Simulation summary

Compound & Case & Theory & Remark & Ti 2p3/2 XPS peak position on a Fermi-referenced binding-energy scale calibrated with one measured line [eV] \\
\hline
clean (100) surface of TiN & surface Ti atom (bonded to 5 N, and to O of the adsorbate; level with the adsorbate-free surface's top heavy atom; one of 2 alike) beside intact adsorbed CO2, surface concentration Γ = 0.86 nm⁻² & PBEsol ΔSCF on r2SCAN+rVV10 geometries & its lab check passed, but had no case like this; its calibration, in a metal, may not carry over & 455.00 \\
clean C54-TiSi2(001) & surface Ti atom (bonded to 8 Si, and to 2 N of the adsorbate; 1.8 Å below the adsorbate-free surface's top heavy atom) beside intact adsorbed N2, surface concentration Γ = 0.64 nm⁻² & PBEsol ΔSCF on r2SCAN+rVV10 geometries & its lab check passed, but had no case like this; the thin slab distorts; the surface is metastable, as it has a lower form; its calibration, in a metal, may not carry over; a bond of the surface opens & 454.14 \\